Calculated properties

With DFT (PBE), we obtain for phosphorus substituting for sulfur (site 4 of 4) in ordered Hf$_{0.5}$Ti$_{0.5}$S$_{2}$ (Pc) (1 in 16) a substitution energy of 1.8 eV.

With DFT (PBE), we obtain for the (11-20) surface of AgCuAl2O4 (P-6m2) (5.8 Å film) an electron affinity (EA) of 3.7 eV.